DFT results

Compound, Symmetry, Case, Theory, Remark, Result
"Bi cluster of 4 atoms on the hydroxylated α-Al2O3(0001) surface, with 15.3 bridging OH per nm²", -, "minimum-energy configuration found, non-reacted with the surface", DFT (PBEsol), the same calculation in r2SCAN+rVV10 missed its lab check, "energy released per atom when isolated adatoms aggregate into the cluster (positive if exothermic) 2.04 eV; single-atom removal energy, referenced to an isolated adatom on the surface 3.28 eV; average binding energy per atom of the supported cluster, free-atom reference (positive = bound) 2.49 eV; E_2 + E_2 − E_N (adsorbed clusters, N the total number of atoms) 2.99 eV"
the aqueous cleavage of the Si-O bond of Si(OSiH3)(OH)2-OSiH3 (a cluster model of SiO2) by OH⁻, -, "no further explicit waters, etchant at 1 mol/L, associative path", ωB97M-V/SMD//B3LYP-D4, this method missed its lab check; the change with temperature is unreliable; with so few waters the barrier may be far off, Gibbs free energy barrier at 80 °C (largest rise from the reactants or any preceding minimum) 57.0 kJ mol⁻¹; log10 of the per-bond transition state theory rate in s⁻¹ at 80 °C in 1 M etchant 4.4
"FeF3(01-12), fivefold site", -, "reaction FeCl3* → Fe vacancy + FeCl3(g) at a top Fe atom (originally bonded to 5 F), 1.33 nm² slab cell", ωB97M-V//r2SCAN+rVV10, not checked against measurements; a state may be metastable, desorption energy (E_des) of the etch product 2.77 eV
otherwise adsorbate-free β2(2×4) GaAs(001), -, "reaction AsHC(CH3)3* → AsH* + H* + CH2C(CH3)2(g) (β-hydride elimination; the group's β H atom goes to a surface Ga atom that is two bonds from its site) at a threefold atom at the trench's edge and the dimer atom that it bears (Ga-AsHC(CH3)3 and As-H), in-plane supercell area 2.55 nm²", transition-state theory on r2SCAN+rVV10, not checked against measurements; a lower path may exist; the reference surface relaxed to a lower form, "log10 of the rate coefficient for crossing the barrier, in s⁻¹, at 400 °C -5.6; log10 of the rate coefficient for crossing the barrier, in s⁻¹, at 550 °C -2.1; log10 of the rate coefficient for crossing the barrier, in s⁻¹, at 700 °C 0.3"
rutile SnO2, P42/mnm, "Al on Sn's site next to In on Sn's site, in its lowest form at each charge", hybrid DFT (HSE06), the pair may not be bound; not checked against measurements, "ΔE_form at ε_vol = -1.5% (hydrostatic), q = -2, E_F at VBM -44 meV; ΔE_form at ε_vol = +1.5% (hydrostatic), q = -2, E_F at VBM 34 meV; change in defect formation energy at -2% biaxial strain in the (001) plane for charge state -2, with the Fermi level at the VBM -19 meV; change in defect formation energy at +2% biaxial strain in the (001) plane for charge state -2, with the Fermi level at the VBM -22 meV; ΔE_f (q = -2, E_F = E_VBM) at -1% strain under uniaxial stress along [100] 4 meV; ΔE_f (q = -2, E_F = E_VBM) at +1% strain under uniaxial stress along [100] 5 meV"
MoP, P-6m2, diffusion of interstitial Rh, optB86b-vdW on r2SCAN geometries, not checked against measurements, "energy barrier for migration parallel to [001] 1.79 eV; activation energy for migration in three dimensions 2.26 eV; solution energy at the highest saddle point, relative to bulk Rh 6.35 eV"
amorphous phase of In-Ga-Zn-O with 5:1:6 cation stoichiometry, -, "Zn atom (bonded to 5 O at 2.01 to 2.17 Å), pristine structure from quench run 6", DFT (r2SCAN), such values missed their lab check; a learned potential made the glass, electric quadrupole interaction constant C_Q(⁶⁷Zn) 14.9 MHz; EFG asymmetry parameter η 0.59
bixbyite La2O3, -, Si at the O position (SiO), r2SCAN with HSE06 band edges, an unsure finite-size correction, "ZPL energy for electron capture by the +6 charge state 2.54 eV; d_FC (electron capture, initial charge state +6) 0.71 eV; average phonon energy ⟨ħω⟩ for electron trapping at a defect of charge +6 44 meV; lower bound to the Huang-Rhys S factor for electron capture at a centre in charge state +6 16.1; classical barrier for nonradiative electron capture in the +6 charge state 1.17 eV; photoluminescence linewidth at 300 K for recombination of a conduction-band electron with the defect in charge state +6 0.50 eV"
"hydroxylated monoclinic HfO2(001), with 7.6 bridging OH per nm²", -, "band of the O-H stretch of weakly hydrogen-bonded OH bonded to two Hf (one mode per cell) at the reacting site before the step O-H* + O-HfCl3* → (O)2HfCl2* + HCl (earlier: HfCl4 binds at O-H and loses Cl as HCl; one surface proton had also moved), 1.1 nm² cell", DFT (PBEsol), -, d_avg of the bonds involved in the stretching mode 0.978 Å
V_O–F pair near the amorphous Al2O3/1L WSe2 heterointerface, -, 1.7 Å from interface 1 on the amorphous Al2O3 side, HISS, one site in one model; not checked against measurements, "passivation ΔE referenced to molecular F2, midgap Fermi level of single-layer WSe2, negative if exothermic -5.50 eV; passivation reaction energy (negative if exothermic) from HF, releasing 1/2 H2 (Fermi level at mid-gap of monolayer WSe2) -2.46 eV"
monoclinic ZrO2, -, "Hf at the Zr position next to Y at the Zr position (HfZr–YZr), q = -1", DFT (r2SCAN), -, "average partial charge from Bader analysis of 2 oxygen atoms 3.0 Å away from the defect center -1.37 e; q_Bader(Zr) for one atom 3.1 Å from the defect center 2.65 e; q_Bader(O) for one atom 3.3 Å from the defect center -1.31 e; q_Bader(O) for one atom 3.9 Å from the defect center -1.30 e; q_Bader(O) at 4.0 Å from the defect centre (mean of 2 atoms, lower-valued of 2 distinct sets there) -1.37 e; Bader charge of one O atom 4.0 Å from the defect center (higher value of the 2 types at that distance) -1.31 e"
S-decorated •Si≡Si_3 center in the near-interface region of a HfO2/Si(001) stack, -, "0.6 Å below the upper HfO2/Si(001) interface (interface 1), in the Si", HISS, "one site in one model; a nearby site is lower; a lower state of another sort isn't counted; the site was built around H, so may be tight; a lower structure may be missing; the passivant also bonds to other atoms; the defect moves or rebonds away from this site; not checked against measurements", "E_b vs. free S atom (E_F = E_V of Si, positive if bound) 3.77 eV"
"GaN(0001) with 75% of the surface Ga atoms terminated by NH2 and 25% by NH3, after replacement of 2.9 NH2/nm² with Br", -, "removal of one surface atom as GaBr3(g), 1.05 nm² slab cell", rev-vdW-DF2//r2SCAN+rVV10, "not checked against measurements; a rebuilt layer, which a real surface needn't reach; an upper bound; the polar slab has an unscreened field", "E_removal (easiest site found, any ligands from the surface) 5.45 eV"
vapor-phase conversion of Ga(C2H5)3 and NH2 into Ga(CH3CH)(C2H5)2 and NH3 by an abstraction mechanism, -, -, ωB97M-V//ωB97X-D3(BJ), -, κ_Eck at 100 °C for the highest-lying TS 1; κ_Eck at 200 °C for the highest-lying TS 1; κ_Eck at 300 °C for the highest-lying TS 1; κ_Eck at 400 °C for the highest-lying TS 1
the gas-phase dissociative ionization e⁻ + YCl2(OtBu) → YCl2 + OtBu⁺ (rearranged) + 2 e⁻, -, -, B2GP-PLYP-D3(BJ)//ωB97X-D3(BJ), not checked against measurements, 0 K thermochemical threshold energy 11.02 eV
SiH3CH3 adsorbed on the mixed cobalt/silicon-terminated (100) face of CoSi already covered with 3.4 CO species per square nanometer, -, slab cell with a surface area of 1.17 nm², rev-vdW-DF2, -, "net charge of the adsorbed species by Bader analysis -0.09 e; work function change upon adsorption, ΔΦ -0.38 eV; harmonic ν_max of the adsorbate 3042 1/cm"
P21/c monoclinic phase of ZrO2 with Ca dopants on 6.25% of cation sites and Ta co-dopants on 12.5%, -, "fully relaxed, single Zr26Ta4Ca2O64 SQS", DFT (r2SCAN), not checked against measurements, ε_∞ (mean) 4.86
"2×1 dimer-reconstructed diamond(100) surface, one H per dimer atom", -, "etch step (*C)2(*CH)CH + H(g) → (*C)(*CH)CH2 + *C• (H• breaking the C-C back bond), 1.01 nm² slab cell", r2SCAN+rVV10, this method missed its lab check on barriers; semilocal DFT tends to lower or remove radicals' barriers, "forward activation barrier starting from the adsorbed reactant 1.57 eV; transition state energy with respect to the separated reactants 1.48 eV; activation energy of the reverse reaction 0.97 eV; effective activation energy E_a,eff (largest uphill climb from any state to a later one) 1.57 eV"
"polar orthorhombic Pca21 phase of HfO2 in which yttrium replaces 6.25% of the cations, filling consecutive cation planes normal to c one at a time, and 1.56% of the oxygen atoms are removed for charge balance", -, "Hf30Y2O63 cell at zero stress, most favorable ferroelectric switching path found without constraints in 32 formula units", r2SCAN+rVV10, -, cell volume per cation at the saddle point 33.48 Å^3; theoretical band-gap energy (at the transition state) 4.33 eV
surface reaction SiH2I2* → SiH2I* + I* on the (110) face of CsCl-type RuSi with mixed Ru–Si termination and 6.2 preadsorbed CO per nm², -, slab cell with a surface area of 0.97 nm², rev-vdW-DF2, the saddle has no imaginary mode on a rigid slab, "d_TS(Si-I), breaking bond 3.55 Å; Bader charge on the adsorbate in the transition state (net) -0.17 e; zero-point vibrational energy correction to the forward reaction barrier -0.03 eV"
bilayer of a-Al2O3 on top of a-InGaZn4O7, -, O atom (bonded to 1 C at 1.24 Å and 1 In at 2.28 Å with an angle of 128°; bonded to the added C; 1.5 Å into the amorphous InGaZn4O7 from the interface) at C on O's site with added H (charge +7; 2.8 Å into the amorphous InGaZn4O7 from the interface) in a stack, r2SCAN ΔSCF on HSE06 geometries, atoms' shifts narrowly missed their lab check; one small model of the interface; includes a wider rearrangement of the stack; an unsure alignment; atoms move off their sites, O 1s BE shift vs. the same atom without the defect 2.37 eV
interstitially incorporated Be in amorphous W64B20N16, -, "seeded in the largest open-volume sites and relaxed, site-averaged", DFT (r2SCAN), not checked against measurements; a learned potential made the glass, formation energy in the Be-rich limit (bulk Be reference) -0.30 eV
amorphous phase of In-Ga-Zn-O with 2:1:1 cation stoichiometry, -, "Zn atom (neighbours O at 1.90, 1.92, 2.04 and 2.20 Å; nearest metal Zn at 2.90 Å; 3.39 Å from the defect) at an O vacancy (charge +2; the missing O was bonded to 1 In, 2 Ga and 1 Zn; nearest metals Ga at 2.1 Å, Ga at 2.3 Å, In at 2.7 Å, Ga at 3.0 Å and Zn at 3.0 Å)", HSE06 on r2SCAN geometries, such values missed their lab check; a learned potential made the glass; includes a lasting rearrangement of the glass, electric quadrupole interaction constant C_Q(⁶⁷Zn) -38.2 MHz; EFG asymmetry parameter η 0.32
rhombohedral LaAlO3, R-3c, "Be migration by the interstitial mechanism, path: the lowest for long-range travel, charge +2", DFT (r2SCAN), "rough, as the host's stress is far from linear; a rival form or path lies close; not checked against measurements", "migration volume (positive if pressure raises the barrier) 2.1 Å^3; biaxial strain sensitivity of the activation energy for migration, (001) plane, tension positive -90 meV/%; min. dE_m/dε over orientations (uniaxial stress ∥ [100], tensile ε > 0) -220 meV/%; maximum strain derivative of the migration barrier over orientations, uniaxial stress along [100] (tensile strain positive) 177 meV/%"